Computed values

bare Si(100) p(2x2) slab with tilted dimers, one impact of a neutral 50 eV Ar atom, incident at 75° from the normal, on a line that passes 1.56 Å from Si at the top and 1.55 Å from Si 0.7 Å below the top, slab at 0 K; RPBE on r²SCAN geometries (remark: not checked against measurements; one trajectory, not a mean; too near zero to tell its sign); net energy change of the relaxed slab plus any departed species at rest, relative to the pristine slab and the free projectile: 0.12 eV
pristine monoclinic HfO2(-111), one impact of a neutral 5 eV O atom, incident along the normal, on a line that passes 0.80 Å from O 1.2 Å below the top and 1.59 Å from Hf 1.2 Å below the top, slab at 0 K; r²SCAN+rVV10 on r²SCAN geometries (remark: not checked against measurements; one trajectory, not a mean); lasting energy change (of the relaxed slab holding the O and whatever left it, at rest, over the untouched slab and the free projectile): -2.47 eV